First-principles data

monoclinic HfO2 (P21/c), F on O's site next to a vacancy of O, charge -2, spin 1/2, on the O site with 4 Hf at a mean 2.20 Å and the O site with 3 Hf at a mean 2.08 Å, about C1 symmetry, nucleus: Hf with 6 O at 2.06 to 2.27 Å, 3.3 Å from the atom with the most spin by HSE06 hybrid DFT (remark: hardly checked against measurements for such a metal; the orbital term is left out, and may be large; the isotropic part lacks core polarization) -> isotropic hyperfine coupling constant of ¹⁷⁷Hf -19.5 MHz, ¹⁷⁷Hf anisotropic hyperfine parameter b (A∥ = a + 2b) -2.98 MHz